{"formula": "TiN", "sg": "No. 225", "case": "in tension along [221], other stresses relaxed", "xc": "DFT-r2SCAN", "remark": "past the first instability in r2SCAN", "distance between the Ti-N neighbours that the load stretches most (at 15% tensile strain) [Å]": 2.242, "distance between the Ti-N neighbours that the load stretches most (at 17.5% tensile strain) [Å]": 2.269, "distance between the Ti-N neighbours that the load stretches most (at 20% tensile strain) [Å]": 2.296, "distance between the Ti-N neighbours that the load stretches most (at 22.5% tensile strain) [Å]": 2.326, "distance between the Ti-N neighbours that the load stretches most (at 25% tensile strain) [Å]": 2.357, "distance between the Ti-N neighbours that the load stretches most (at 27.5% tensile strain) [Å]": 2.390}